Calculated properties

* fluorine-terminated silicon (100) in the 2×1 reconstruction (one F at each end of every dimer), one impact of a neutral 15 eV Ar atom, incident along the normal, aimed at a point 0.1 Å from the highest Si atom, on a line that passes 0.59 Å from F 1.5 Å above the top and 0.10 Å from Si at the top, slab at 0 K: r2SCAN+rVV10 on r2SCAN geometries (remark: not checked against measurements; one trajectory, not a mean) lasting energy change (of the relaxed slab and whatever left it, at rest, over the untouched slab and the free projectile) 2.79 eV
* clean (111) surface of copper, one impact of a neutral 50 eV Ar atom, incident along the normal, on a line that passes 0.71 Å from Cu at the top and 1.90 Å from Cu at the top, slab at 0 K: PBEsol on r2SCAN geometries (remark: not checked against measurements; one trajectory, not a mean) lasting energy change (of the relaxed slab and whatever left it, at rest, over the untouched slab and the free projectile) 1.72 eV
* clean (-111) surface of monoclinic HfO2, one impact of a neutral 35 eV Ar atom, incident along the normal, aimed at a point 0.1 Å from the middle of the widest gap between the top atoms, on a line that passes 0.30 Å from O 2.0 Å below the top and 1.78 Å from Hf 1.5 Å below the top, slab at 0 K: RPBE on r2SCAN geometries (remark: not checked against measurements; one trajectory, not a mean) lasting energy change (of the relaxed slab and whatever left it, at rest, over the untouched slab and the free projectile) 2.85 eV